First-principles data

N2H4 on C6H6-precovered Mo(110) (1.7 C6H6/nm²), 1.75 nm² surface supercell by rev-vdW-DF2 => shortest adsorbate-to-substrate N–Mo bond distance 2.29 Å, d(N–H) in the adsorbate 1.03 Å, length of the N–N bond in the adsorbed state 1.46 Å